First-principles data

Crystal, Case, Functional, Remark, Result
gaseous Co(PF3)3, name: tris(trifluorophosphine)cobalt, ωB97X-D3(BJ), -, center–ligand internuclear distance R(Co–P) 2.108 Å; smallest P–Co–P bond angle 115 deg; largest P–Co–P bond angle 127 deg
gaseous Co(PF3)2⁻, "singlet, anion of: bis(trifluorophosphine)cobalt", ωB97X-D3(BJ), a ground state's spin is unsure, center–ligand internuclear distance R(Co–P) 1.958 Å; bond angle ∠(P–Co–P) 116 deg